[ωB97M-V/SMD//B3LYP-D4] second intermediate in the aqueous cleavage of the Si-Si bond of SiH2F-SiH3 (a cluster model of silicon) by water, 3 further explicit waters, in pure water, associative path; at this point: with the bond broken and a new group on the center: IAO charge on the central Si atom = 1.42 e, leaving Si atom charge (IAO) = -0.18 e, Wiberg bond index (WBI) for the new Si-O bond = 0.83
[ωB97M-V/SMD//B3LYP-D4] fourth transition state in the aqueous cleavage of the Si-Ge bond of SiH2F-GeH3 (a cluster model of SiGe) by F⁻, 3 further explicit waters, etchant at 1 mol/L, associative path; at this point: H transfer: IAO charge on the central Si atom = 1.44 e, leaving Ge atom charge (IAO) = -0.14 e
[ωB97M-V/SMD//B3LYP-D4] the third intermediate in the aqueous cleavage of the Si-Si bond of SiH3-SiH3 (a cluster model of silicon) by water (helped by ethylenediamine), 3 further explicit waters, etchant at 1 mol/L, associative path; at this point: with the bond broken and a new group on the center: IAO charge on the central Si atom = 1.02 e, leaving Si atom charge (IAO) = -0.29 e, Wiberg bond index (WBI) for the new Si-O bond = 0.89
[ωB97M-V/SMD//B3LYP-D4] third intermediate in the aqueous cleavage of the Si-Ge bond of Si(GeH3)2(OH)-GeH3 (a cluster model of SiGe) by HF2⁻, 3 further explicit waters, etchant at 1 mol/L, associative path; at this point: with the bond broken and a new group on the center: IAO charge on the central Si atom = 1.18 e, leaving Ge atom charge (IAO) = -0.35 e, Wiberg bond index (WBI) for the new Si-F bond = 0.59
[ωB97M-V/SMD//B3LYP-D4] third transition state in the aqueous cleavage of the Si-Si bond of Si(SiH3)(OH)F-SiH3 (a cluster model of silicon) by F⁻, 3 further explicit waters, etchant at 1 mol/L, associative path; at this point: 2 H transfers: IAO charge on the central Si atom = 1.63 e, leaving Si atom charge (IAO) = -0.02 e
[ωB97M-V/SMD//B3LYP-D4] fourth transition state in the aqueous cleavage of the Si-Si bond of SiH2(OH)-SiF3 (a cluster model of silicon) by HF2⁻, 3 further explicit waters, etchant at 1 mol/L, associative path; at this point: H transfer: IAO charge on the central Si atom = 1.45 e, leaving Si atom charge (IAO) = 1.30 e
[ωB97M-V/SMD//B3LYP-D4] third intermediate in the aqueous cleavage of the Si-Ge bond of SiH2F-GeH3 (a cluster model of SiGe) by F⁻, 3 further explicit waters, etchant at 1 mol/L, associative path; at this point: with the bond broken and a new group on the center: IAO charge on the central Si atom = 1.46 e, leaving Ge atom charge (IAO) = -0.36 e, Wiberg bond index (WBI) for the new Si-O bond = 0.39
[ωB97M-V/SMD//B3LYP-D4] second intermediate in the aqueous cleavage of the Si-H bond of Si(GeH3)(OH)2-H (a cluster model of SiGe) by F⁻, 3 further explicit waters, etchant at 1 mol/L, associative path; at this point: with the bond broken and a new group on the center: IAO charge on the central Si atom = 1.61 e, leaving H atom charge (IAO) = -0.51 e, Wiberg bond index (WBI) for the new Si-F bond = 0.59
[ωB97M-V/SMD//B3LYP-D4] third intermediate in the aqueous cleavage of the Si-Si bond of SiF3-SiH3 (a cluster model of silicon) by OH⁻, 3 further explicit waters, etchant at 1 mol/L, associative path; at this point: with the bond broken and a new group on the center: IAO charge on the central Si atom = 2.12 e, leaving Si atom charge (IAO) = -0.29 e, Wiberg bond index (WBI) for the new Si-O bond = 0.89
[ωB97M-V/SMD//B3LYP-D4] third transition state in the aqueous cleavage of the Si-Si bond of Si(OH)3-SiH3 (a cluster model of silicon) by OH⁻, 6 further explicit waters, etchant at 1 mol/L, associative path; at this point: H transfer: IAO charge on the central Si atom = 1.90 e, leaving Si atom charge (IAO) = -0.08 e
[ωB97M-V/SMD//B3LYP-D4] third transition state in the aqueous cleavage of the Si-As bond of Si(OH)3-AsH2 (a cluster model of arsenic-doped silicon) by HF2⁻, 3 further explicit waters, etchant at 1 mol/L, associative path; at this point: H transfer: IAO charge on the central Si atom = 1.99 e, leaving As atom charge (IAO) = -0.48 e
[ωB97M-V/SMD//B3LYP-D4] the third transition state in the aqueous cleavage of the Si-Si bond of Si(SiH3)2(OH)-SiH3 (a cluster model of silicon) by F⁻, 1 further explicit water, etchant at 1 mol/L, associative path; at this point: H transfer: IAO charge on the central Si atom = 1.10 e, leaving Si atom charge (IAO) = -0.10 e